Computed values

r2SCAN+rVV10 run on tetragonal C16H8O10Sc2 (I4_122) finished: shear modulus G = 9.9 GPa, E = 27.3 GPa, Poisson's ratio σ = 0.38, mass per unit volume = 1.02 g/cm3, K = 36.8 GPa, elastic anisotropy index Aᵁ = 23